Hf4ZrTiSn2 (space group I4/mmm) by PET-OMat-S (machine-learned potential) -> compression modulus 104 GPa
SnPb3STeSe2 (space group Pmm2) by PBEsol -> average volume per atom 28.8 Å³ per atom
La3LuS6 (space group P3m1) by PET-OMAD-S+D3(BJ) (machine-learned potential) (remark: doubtful: it relaxed to a cell whose proportions differ from the given one's by over 8%) -> formation energy per atom -2.02 eV/atom
chalcopyrite zinc silicon phosphide (space group I-42d), biaxially strained by +1% in the (001) plane by PBEsol+D3(BJ) -> calculated min. direct gap 1.084 eV [measured: unstrained ZnSiP2 (I-42d): smallest direct gap 2.96 eV (298 K)]